DFT results

An O atom (bonded to 3 In and 1 Ga; 3.81 Å from the defect) at an O vacancy holding one H (charge -1; as H on metal; the missing O was bonded to 3 Ga; nearest metals Ga at 1.9 Å, Ga at 2.4 Å, Ga at 2.5 Å, Ga at 2.7 Å and Zn at 3.4 Å) in amorphous InGaZnO4 (cooled at 3 K/ps) was studied in r²SCAN (remark: such values missed their lab check; a learned potential made the glass; it may ionize in a larger cell; metals trap two of the electrons, and in HSE06 such forms are almost never as stable as charge +1; the sign means little, as η is near 1), where its electric quadrupole coupling constant C_Q of the O-17 nucleus equals -2.91 MHz and its EFG asymmetry parameter η equals 0.94. Within rev-vdW-DF2, the activated complex for hydrogen diffusion into the (110) face of niobium (H areal density 1.6 × 10¹⁴ cm⁻², lowest-energy subsurface site no deeper than 2.15 Å ↔ lowest-energy site at 2.15–4.3 Å depth) is found to have a signed vertical distance of H above the clean slab's top atoms of -2.22 angstrom, a nearest H–Nb separation of 1.84 angstrom and a q_Bader(H) of -0.60 e. The band of the bend of OH bonded to Si (the 2nd highest in wavenumber of 3 such; one mode per cell) at the reacting site after the step O-SiH2I* + H2O → O-SiH2(OH)* + HI (earlier: SiH2I2 binds at O-H and loses I as HI) on α-cristobalite SiO2(101) with 4.9 single silanols per nm² (1.6 nm² cell) was studied in rev-vdW-DF2 (remark: such values missed their lab check in r2SCAN+rVV10; the product may have lower forms), where its harmonic frequency equals 1021 cm⁻¹. Within HSE06 ΔSCF on r²SCAN+rVV10 geometries, a Cl atom (bonded to Zr; one of 3 alike) of intact adsorbed ZrCl4 on amorphous Al2O3 with a surface OH density of 7.2 nm⁻² (0.90 nm⁻² coverage) (remark: its lab check passed, but had no case like this; one small patch, and a learned potential made the glass; the surface is metastable, as it has a lower form; a bond of the surface opens) is found to have a Cl 2p3/2 BE (vs. E_vac of the adsorbate-free surface, one-point calibration to experiment) of 203.06 eV.